[rev-vdW-DF2] AlH3(N(CH3)3) adsorbed on Al-terminated Al3Ta(110) precovered with 3.6 N(CH3)2 per nm², simulation cell of 1.4 nm² in the surface plane (remark: this method missed its lab check on clean surfaces; an adsorbed state may be short-lived; it binds differently on the clean surface): shift in adsorption energy vs. the clean surface (positive if weaker) = 1.09 eV
[scalar-relativistic r²SCAN] neutral Co atom interacting with a neutral Os atom in vacuum, most stable electronic state found within the spin-unrestricted approach: spin-squared expectation value ⟨S²⟩ at 1.4 Å = 0.76, spin-squared expectation value ⟨S²⟩ at 1.5 Å = 8.79, spin-squared expectation value ⟨S²⟩ at 1.6 Å = 8.79, spin-squared expectation value ⟨S²⟩ at 1.8 Å = 8.81, spin-squared expectation value ⟨S²⟩ at 2 Å = 8.82
[r²SCAN+rVV10] freestanding (010)-oriented film of θ-phase Al2O3 (C2/m, 5 cation layers thick), pristine surface, indexed using lattice parameters 11.8, 2.9 and 5.6 Å (remark: not checked against measurements; it may have no barrier to the lower form; only metastable): specific surface energy (mean of both faces) = 2.48 J m⁻², energy relative to the bulk α (corundum, R-3c) phase = 1068.6 meV per cation, energy relative to the most stable structure found for this film = 160 meV per cation, magnitude of the vacuum potential step across the slab = 0.93 eV
[hybrid DFT (HSE06)] 4H-SiC, zirconium atom occupying a carbon lattice site (Zr_C), lattice site of multiplicity 2 and Wyckoff letter a, bonded to 4 Si, bond lengths averaging 1.89 Å: lower limit of the stable charge states = -1 e
[ωB97X-D3(BJ)] gaseous CuBr2⁻, singlet, anion of: copper dibromide: Hirshfeld atomic charge of Cu = 0.10 e, Hirshfeld atomic charge of each Br = -0.55 e
[harmonic transition-state theory on optB88-vdW//rev-vdW-DF2] *HCOOH → *COOH + *H on Mo(110) predosed with fluorine to 7.1 atoms nm⁻², simulation cell of 1.12 nm² in the surface plane (remark: the same calculation in rev-vdW-DF2 missed its lab check on clean surfaces' barriers; the barrier may be too high, as the path starts above the reactants' lowest state; the layer rearranges into a higher form than its reference, and a lower one may exist): 300 °C reverse rate constant per site at unit coverages, log10(k/s⁻¹) = 6.7
[ωB97M-V/C-PCM//B3LYP-D4] aqueous cleavage of the Si-O bond of Si(OSi(OH)3)(OH)2-OSi(OH)3 (a cluster model of SiO2) by HF, microsolvated by 3 extra waters, 1 mol/L etchant, associative route (remark: this method missed its lab check; the change with temperature is unreliable): base-10 logarithm of the per-bond Eyring rate in s⁻¹ at 80 °C and an etchant concentration of 1 mol L⁻¹ = 2.5
[rev-vdW-DF2 with spin-orbit coupling] 4-layer stack of H-MoTe2 in AbA BcB CbC BcB stacking, stacking listed bottom to top, anions in uppercase (remark: not checked against measurements): change in average atomic-site electrostatic potential from layer 1 to layer 2 (numbered from the bottom up) = -47.5 mV, change in average atomic-site electrostatic potential from layer 2 to layer 3 (numbered from the bottom up) = -2.0 mV, change in average atomic-site electrostatic potential from layer 3 to layer 4 (numbered from the bottom up) = -8.4 mV